Simulation summary

gas-phase reaction Ru(C2H5)Cp(CO)2 + Si(O)(OSiH3)2 → Ru(OSi(OSiH3)2(CH2CH3))Cp(CO)2, second reactant: a molecular model of a silanone, which is an Si=O; surface modeled: silica by PW6B95-D3(BJ)//ωB97X-D3(BJ) (remark: not checked against measurements) → singlet TS enthalpy at 298 K with respect to the isolated reactants (step 1 of 2) -7.8 kJ mol⁻¹
gas-phase ligand exchange between ZrF₄ and BCl₃ to form ZrClF₃ and BCl₂F by CCSD(T)//ωB97X-D3(BJ) (remark: not checked against measurements; its basis overbinds saddles with such heavy atoms, so the barrier is probably too low) → singlet TS enthalpy at 298 K with respect to the isolated reactants (step 2 of 2) -41.9 kJ mol⁻¹
gas-phase ligand exchange TaH3Cp2 + AlH3 → TaH4Cp + AlH2Cp by r2SCAN-D4//ωB97X-D3(BJ) (remark: not checked against measurements; part of the path wasn't followed, so the barrier may be higher) → singlet TS enthalpy at 298 K with respect to the isolated reactants (step 1 of 2) 18.2 kJ mol⁻¹
gas-phase oxygen transfer Ru(cymene) + N2O → RuO(cymene) + N2, cymene: p-cymene by PBE0-D3(BJ)//ωB97X-D3(BJ) (ωB97X-V for some structures) (remark: the same calculation in ωB97M-V missed its lab check on activation energies; a far lower saddle may exist) → enthalpy change from the isolated reactants to the transition state of step 2 of 2 on the S = 1 surface at 298 K -72.3 kJ mol⁻¹